r2SCAN+SOC gives holes in DyBi2O4Cl (space group P4/mmm, no. 123) a thermopower S with 1e+18 carriers/cm³ at 900 K of 764 μV K⁻¹, a thermopower S with 1e+19 carriers/cm³ at 900 K of 566 μV K⁻¹, a thermopower S with 1e+20 carriers/cm³ at 900 K of 370 μV K⁻¹ and a thermopower S with 1e+21 carriers/cm³ at 900 K of 189 μV K⁻¹. r2SCAN+SOC predicts that electron transport in Nb2PdS5 (space group C2/m, no. 12) (remark: The undoped crystal's own electrons and holes change the coefficient by 10 μV/K or more up to 10²⁰ per cm³ at 300 K, up to 10²¹ at 600 K and up to 10²¹ at 900 K, and the second set's often at heavier doping and lower temperature too. Those values, of which some even have their sign reversed, hang on the overlap, and on giving electrons and holes the same relaxation time. r2SCAN can close a real gap. HSE06 gives these bands no gap) has a thermopower S with 1e+18 carriers/cm³ at 900 K of -19 μV K⁻¹, a thermopower S with 1e+19 carriers/cm³ at 900 K of -20 μV K⁻¹, a thermopower S with 1e+20 carriers/cm³ at 900 K of -22 μV K⁻¹ and a thermopower S with 1e+21 carriers/cm³ at 900 K of -42 μV K⁻¹. HSE06+SOC predicts that holes in bridgmanite (MgSiO3) (space group Pnma) has a thermopower S with 1e+18 carriers/cm³ at 900 K of 881 μV K⁻¹, a thermopower S with 1e+19 carriers/cm³ at 900 K of 683 μV K⁻¹, a thermopower S with 1e+20 carriers/cm³ at 900 K of 485 μV K⁻¹ and a thermopower S with 1e+21 carriers/cm³ at 900 K of 289 μV K⁻¹. HSE06+SOC gives holes in Ag2SiF6 (space group C2/m, no. 12) (remark: The holes are so heavy that they may hop rather than move in bands, which the calculation assumes) a thermopower S with 1e+18 carriers/cm³ at 900 K of 940 μV K⁻¹, a thermopower S with 1e+19 carriers/cm³ at 900 K of 741 μV K⁻¹, a thermopower S with 1e+20 carriers/cm³ at 900 K of 543 μV K⁻¹ and a thermopower S with 1e+21 carriers/cm³ at 900 K of 345 μV K⁻¹. r2SCAN+SOC predicts that holes in CuPt2S4 (space group P2/m, no. 10) (remark: The undoped crystal's own electrons and holes change the coefficient by 10 μV/K or more up to 10¹⁹ per cm³ at 600 K and up to 10²⁰ at 900 K, and the second set's often at heavier doping and lower temperature too. Those values, of which some even have their sign reversed, hang on the gap, and on giving electrons and holes the same relaxation time. r2SCAN usually makes a gap too narrow. HSE06 gives these bands a gap of 0.98 eV) has a thermopower S with 1e+18 carriers/cm³ at 900 K of -83 μV K⁻¹, a thermopower S with 1e+19 carriers/cm³ at 900 K of -3 μV K⁻¹, a thermopower S with 1e+20 carriers/cm³ at 900 K of 269 μV K⁻¹ and a thermopower S with 1e+21 carriers/cm³ at 900 K of 142 μV K⁻¹. r2SCAN+SOC predicts that holes in AgCdAlTe3 (space group Cm, no. 8) (remark: The undoped crystal's own electrons and holes change the coefficient by 10 μV/K or more up to 10¹⁸ per cm³ at 900 K, and the second set's often at heavier doping and lower temperature too. Those values hang on the gap, and on giving electrons and holes the same relaxation time. r2SCAN usually makes a gap too narrow. HSE06 gives these bands a gap of 1.22 eV) has a thermopower S with 1e+18 carriers/cm³ at 900 K of 560 μV K⁻¹, a thermopower S with 1e+19 carriers/cm³ at 900 K of 435 μV K⁻¹, a thermopower S with 1e+20 carriers/cm³ at 900 K of 241 μV K⁻¹ and a thermopower S with 1e+21 carriers/cm³ at 900 K of 72 μV K⁻¹. r2SCAN+SOC predicts that electron transport in double perovskite La2MgPtO6 has a thermopower S with 1e+18 carriers/cm³ at 900 K of -789 μV K⁻¹, a thermopower S with 1e+19 carriers/cm³ at 900 K of -590 μV K⁻¹, a thermopower S with 1e+20 carriers/cm³ at 900 K of -392 μV K⁻¹ and a thermopower S with 1e+21 carriers/cm³ at 900 K of -196 μV K⁻¹. HSE06+SOC gives electron transport in SnP3O9 (space group P312, no. 149) a thermopower S with 1e+18 carriers/cm³ at 900 K of -647 μV K⁻¹, a thermopower S with 1e+19 carriers/cm³ at 900 K of -449 μV K⁻¹, a thermopower S with 1e+20 carriers/cm³ at 900 K of -252 μV K⁻¹ and a thermopower S with 1e+21 carriers/cm³ at 900 K of -56 μV K⁻¹.